Within PBE, an atomically thin sheet of NbWS$_{2}$Se$_{2}$ is found to have a work function of 5.85 eV. Within PBE, the (100) facet of monoclinic Fe$_{3}$Ni$_{2}$ (space group #12) (17.4 Å film) is found to have a surface energy per unit area of 2.09 J m-2. ZrLi (space group P4/nmm) was studied in r²SCAN, where its V/N equals 21.9 Å³/atom. A niobium-on-tungsten substitution (Nb$_\text{W}$) in hexagonal ordered Mo$_{0.5}$W$_{0.5}$S$_{2}$ (space group #187) (under +1.6% of biaxial strain in the (0001) plane, 1 in 4) was studied in LDA (remark: doubtful: it includes the strain energy of another functional's geometry), where its substitutional energy equals -1.09 eV.